First-principles data

AlN (aluminum nitride), oxygen at the nitrogen position neighboring calcium at the aluminum position, defect charge of 0; r²SCAN (remark: such values missed their lab check, which had only other elements); Al 2p ΔBE (initial state, defective minus perfect crystal, 2-atom average at 2.3 Å from the defect center): 0.57 eV; Al 2p XPS binding energy shift from the pristine host (initial-state approximation, one atom 2.4 Å away from the defect center): 0.58 eV; Al 2p XPS binding energy shift from the pristine host (initial-state approximation, one atom 3.3 Å away from the defect center): -0.18 eV; Al 2p XPS binding energy shift from the pristine host (initial-state approximation, one atom 4.2 Å away from the defect center): -0.32 eV